Formula; Space group; Case; Theory; ρλ along the c-axis [10⁻¹⁶ Ω m²]
TcNi; P4/mmm; 3/3 SL; PBE; 14.65